Computed values

ordered La₂Hf₀.₅Zr₀.₅O₅ [No. 38] by DFT-PBEsol => formation enthalpy -3.5 eV/atom
Hf₄TiW [No. 38] by r2SCAN+rVV10 (remark: doubtful: it includes the strain energy of another functional's geometry) => formation enthalpy 0.1 eV/atom
Rb₂LiCrH₆ [No. 164] by MACE-MPA-0 (machine-learned potential) => formation enthalpy -0.3 eV/atom
Hg₂ZnSSe₂ [No. 36] by DFT (r2SCAN) => formation enthalpy -0.4 eV/atom